Within HSE06 on r²SCAN geometries, an O atom (neighbours Zn at 1.79 Å (which has 3 O), In at 2.09 Å (5 O), In at 2.26 Å (5 O); 3.45 Å from the defect) at an O vacancy (charge +1; the missing O was bonded to 2 In and 1 Zn; nearest metals In at 2.0 Å, In at 2.5 Å, Zn at 2.7 Å, Ga at 3.3 Å and In at 3.6 Å) in low-density non-crystalline InGaZnO4 (mass density 4.75 g/cm³) (remark: a learned potential made the glass; this form is never the stable one in HSE06) is found to have a l = 0 component of the spin population in the atom's PAW augmentation sphere of 0.006 electrons and an α minus β p-electron population in the atom's PAW sphere of 0.085 electrons.